DFT results

* TaW3(110) surface [Fm-3m], 9.0 Å thick film: PET-OMAD-S (machine-learned potential) surface energy γ 3.33 J/m²
* LiFeI4 [C2/m]: vdW-DF2 (remark: doubtful: it includes the strain energy of another functional's geometry) E_f -0.81 eV per atom
* nickel monosilicide, (100)-oriented slab, around 8 angstroms thick, outermost silicon swapped out for germanium: GGA-PBEsol vacuum work function 4.77 eV
* indium(III) arsenide(110) surface, 17.2 Å thick film: HSE calculated electronic band gap 1.08 eV; vs measured: bulk InAs (F-43m): band gap 0.35 eV (bulk)
* InAlN2 [R3m], (11-20) surface, 9.9 Å film: GGA-PBEsol surface energy γ 1.53 J/m²
* Cu2Al3 [I4/mmm]: r²SCAN density of states within about 0.4 eV of the Fermi energy 0.314 states/eV per atom
* Cd5Hg2SeTe6 [Imm2], neutral Cd on the Hg site (CdHg), supercell size: 28 atoms, reference: pure elements: GGA-PBE formation energy E_f -0.61 eV
* sodium bismuth disulfide [Fdd2]: GGA-PBE atomic volume 24.5 Å³ per atom
* AuAlS3 [Cc]: HSE06@PBE calculated electronic band gap 0.98 eV
* Cd2SbPS6 [Cm], freestanding sheet, layer number N = 1: HSEsol (remark: doubtful) valence band maximum below the vacuum level 6.88 eV
* W2Ga5 [P4/mbm]: GGA-PBEsol E_f 0.01 eV per atom
* ordered In0.5Ga0.5Se [R3m], freestanding sheet, layer count 2: GGA-PBEsol calculated Eg^dir 1.046 eV
* MnP-type nickel monogermanide(001) surface, 8.6 Å thick film: GGA-PBEsol surface energy γ 1.69 J/m²
* AuCu3(11-20) surface [R-3m], 5.4 Å thick film: GGA-PBEsol surface energy γ 1.46 J/m²
* Al2SbAs [P4mm], sheet, 3 layers: PBE+D3(BJ) calculated electronic band gap 0.00 eV
* In3Se2S [Cm], freestanding sheet, layer number N = 1: HSE06@PBE electron affinity χ 4.10 eV